DFT results

PBEsol ΔSCF on r2SCAN+rVV10 geometries predicts that a surface Si atom (bonded to H and 3 Si; 1.5 Å below the adsorbate-free surface's top heavy atom) beside reacted trisilylamine (split into FH8NSi3 (with F from the slab, with no bond to the surface) and H (on Si)) on (2×1)-reconstructed Si(100) surface with each dimer atom capped by one F (0.85 nm⁻² coverage) (remark: its lab check passed, but had no case like this; other products may be lower) has a Si 2p3/2 binding energy (referenced to the vacuum level of the adsorbate-free surface, calibrated to one measured line) of 105.66 eV and a Si 2p3/2 BE shift from the substrate signal of 0.03 eV.
HSE06 ΔSCF on r2SCAN+rVV10 geometries gives a surface Si atom (bonded to 3 N and H; 0.4 Å below the adsorbate-free surface's top heavy atom) beside intact adsorbed SiH3(NiPr2) on beta-Si₃N₄ (0001) (clean surface) (0.67 nm⁻² coverage) (remark: its lab check passed, but had no case like this; the surface is metastable, as it has a lower form; at best metastable, as a reacted form is lower) a Si 2p3/2 binding energy (referenced to the vacuum level of the adsorbate-free surface, calibrated to one measured line) of 107.08 eV and a Si 2p3/2 BE shift from the substrate signal of 0.26 eV.
HSE06 ΔSCF on r2SCAN+rVV10 geometries gives a Si atom (in Cl5Si2; bonded to 2 Cl and Si, and to Ge of the surface) of reacted Si2Cl6 (split into Cl5Si2 (on Ge) and Cl (on Si)) on bare Si₀.₅Ge₀.₅(100) slab with surface dimers buckled in a p(2 × 2) pattern (0.82 nm⁻² coverage) (remark: its lab check passed, but had no case like this; one random arrangement of the alloy; other products may be lower) a Si 2p3/2 binding energy (referenced to the vacuum level of the adsorbate-free surface, calibrated to one measured line) of 106.76 eV and a Si 2p3/2 BE shift from the substrate signal of 2.53 eV.